First-principles data

We ran r2SCAN on HSE06 geometries on interstitial H in α-Al2O3 (space group R-3c) (charge 0, spin 1/2, about S6 symmetry, nucleus: Al with 6 O at 1.85 to 1.97 Å, 5.51 Å from the atom with the most spin, mean of 6 alike) (remark: this charge is never the stable one; the isotropic part lacks core polarization) and found that its ²⁷Al isotropic hyperfine coupling constant is 1.40 MHz and its axial hyperfine coupling constant b of ²⁷Al with A∥ = a + 2b is 0.14 MHz.